Simulation summary

* In5GaNAs5 (Cm), at 2 GPa: LDA density of electronic states g(E) within roughly 0.4 eV on either side of the Fermi level 0.118 states/eV per atom
* TlGeSbBr6 (P312): HSE12s V/N 37.1 Å3/atom
* rhombohedral Sr2OsBiO6 (R-3), cell parameters taken from Ba2OsBiO6: HSE06 max. atomic spin moment ms 2.256 μ_B
* tetragonal TaTi (P4/nmm): PBEsol density of electronic states g(E) within roughly 0.2 eV on either side of the Fermi level 1.793 states/eV per atom, mean Fermi velocity ⟨vF⟩ 3.368 10⁵ m/s
* rhombohedral ordered Mg0.8Zn0.2S (R3m), uniaxial [11-20] strain of +0.75%: LDA calculated band gap 2.64 eV
* HfZr3P4 (P-3m1), +1.12% shear strain between [11-20] and [1-100]: r2SCAN density of electronic states g(E) within roughly 0.4 eV on either side of the Fermi level 0.296 states/eV per atom, energy relative to the unstrained structure 0.477 meV atom⁻¹, σ_shear 0.738 GPa
* cubic Na3VTe4 (P-43m), cell parameters taken from Ag3VTe4: r2SCAN+SOC (remark: doubtful) direction-averaged hole mass mh (harmonic mean) 1.284 m₀
* tetragonal CdHf2Mo (P4/mmm): vdW-DF-C09 density of electronic states g(E) within roughly 0.2 eV on either side of the Fermi level 0.754 states/eV per atom, mean Fermi velocity ⟨vF⟩ 3.804 10⁵ m/s
* hexagonal LaYNi4Ga2 (P-6m2): LDA+U+SOC density of electronic states g(E) within roughly 0.2 eV on either side of the Fermi level 0.622 states/eV per atom
* hexagonal Mg4Pt2GaPb (P-6m2): mBEEF reflectance (589 nm) 56.34 %, index of refraction at 589 nm 3.111, extinction coefficient κ (λ = 589 nm) 3.406, index of refraction at 193 nm 1.294, extinction coefficient κ (λ = 193 nm) 1.978
* N-niobium pentoxide (C2/m), (100)-plane biaxial strain: -1.5%: HISS calculated band gap 4.02 eV [measured: unstrained Nb2O5 (phase not stated): band gap 3.49 eV (approximate)]
* Sr5N2Se2 (C2/m), at 4 GPa: HSE06 V/N 24.5 Å3/atom
* Sr2ZrPdO6 (P4/mmm), P4/mmm order with 33% unlike pairs: PET-OMat-S (machine-learned potential) V/N 13.7 Å3/atom
* hexagonal Co12Ag3Pd (P-6m2): TASK density of electronic states g(E) within roughly 0.4 eV on either side of the Fermi level 0.816 states/eV per atom, spin polarization near the Fermi level -68.86 %, max. atomic spin moment ms 1.923 μ_B
* orthorhombic MnPt2Al (Cmmm): PBEsol (remark: not the ground state) total magnetic moment per atom 1.02 μB/atom
* trigonal Cs2YScO4 (P-3m1): LDA average electron effective mass 0.46 m₀